DFT results

crystal	space group	case	method	result
AgAlS2	P3m1	Al 2p3/2 core level	HSE06 hybrid DFT	E_B referred to the valence-band maximum (VBM) 72.77 eV
Ba5Y8Mn4O21	I4/m	O 1s core level, reference: IrO2, in space group 136	r2SCAN meta-GGA	E_B referred to the valence-band maximum (VBM) 529.74 eV; binding energy shift ΔE_B -0.26 eV; initial-state component of the XPS chemical shift -1.61 eV; final-state screening contribution to the chemical shift 1.35 eV
TaV2O6	Amm2	Ta 4f7/2 core level	HSE06 hybrid DFT	E_B referred to the valence-band maximum (VBM) 24.47 eV
Y2(CN2)3	C2/m	C 1s core level, reference: graphite, in space group 194	r2SCAN meta-GGA	E_B referred to the valence-band maximum (VBM) 285.55 eV; binding energy shift ΔE_B 1.15 eV; initial-state component of the XPS chemical shift -0.04 eV; final-state screening contribution to the chemical shift 1.18 eV